Calculated properties

## GaTi<sub>8</sub>N<sub>4</sub> [No. 87], dilute Pt dopant
r²SCAN results
E<sub>sol</sub>(Pt_Ga): -2.00 eV
solution energy of Pt on the Ga site at saturation: 0.05 eV
change in supercell volume on replacing one gallium atom with platinum: -1.8 Å³